| Compound | Symmetry | System | experiment | Theory | Remark | Result |
|---|---|---|---|---|---|---|
| Li2S | Immm | under +3.6% of biaxial strain in the (110) plane | - | DFT (PBE) | - | cell length a 3.994 Å; length of lattice vector b 4.177 Å; c 5.907 Å |
| Al₃InN₆Sc₂ | P31m, trigonal | - | - | DFT (PBEsol) | - | softest optical mode frequency at q = 0 (negative if unstable) 155.9 cm^-1; average high-frequency dielectric constant 5.850 |
| alumina | R3̄, rhombohedral | Al-site Ce (CeAl) (site 2 of 3), sublattice concentration 1/16 | - | DFT (PBEsol) | - | total spin magnetic moment of the cell 0.973 μ_B; largest on-site spin moment 0.898 μ_B |
| wurtzite HgSe | P63mc | (11-20) surface, 6.5 Å film | HgSe (F-43m): ionisation energy 5.8 eV (photoelectric threshold) | DFT (PBE) | - | VBM depth below vacuum 5.5 eV |
| HfZrO4 | P21/m | (010) surface, 7.2 Å film | - | DFT (PBEsol) | doubtful: it includes the strain energy of another functional's geometry | surface formation energy 1.1 J/m2 |
| Na2PdAs2 | Cmcm | - | - | PET-MAD-S 1.6+D3(BJ) (machine-learned potential) | - | arithmetic mean of the Voigt and Reuss shear moduli 12.65 GPa; isotropic Young's modulus in the Voigt–Reuss–Hill (VRH) scheme 33.43 GPa; νH 0.322; longitudinal wave speed cL in a polycrystal 3.212 km s⁻¹; polycrystalline shear wave velocity 1.647 km s⁻¹; Debye characteristic temperature from elastic data 197.4 K |
| ferroelectric LiNbO3 | R3c | - | band gap 4.2 eV (trigonal, single crystal) | HSE06@PBE | - | theoretical Eg 5.5 eV |
| antimony phosphate(010) slab | P2₁/m, monoclinic | 10.9 Å thick film | - | PBE+D3 | - | VBM depth below vacuum 6.8 eV |
| Al₄N₅Y(100) slab | C2/m, monoclinic | 4.3 Å thick film | - | HSE06 hybrid DFT | - | theoretical Eg 0.0 eV |
| Mg₅S₆Zn | C2/m, monoclinic | neutral Mg antisite on the S site (MgS) (next to 6 Mg), cell size N_atoms = 24 | - | HSE06 hybrid DFT | - | theoretical energy of the lowest unoccupied state relative to the highest occupied state 0.000 eV; largest on-site spin moment 0.001 μ_B |
| SSeTa | P6₃mc, hexagonal | ultrathin sheet, 2-layer stack | - | optB86b-vdW | - | density of electronic states g(E) within roughly 0.2 eV on either side of the Fermi level 0.780 states/eV per atom |
| In2GaAlN4 | P3m1 | Sn substituting for Al, 1 in 4 | - | DFT (PBEsol) | - | substitution energy E_sub 3.2 eV |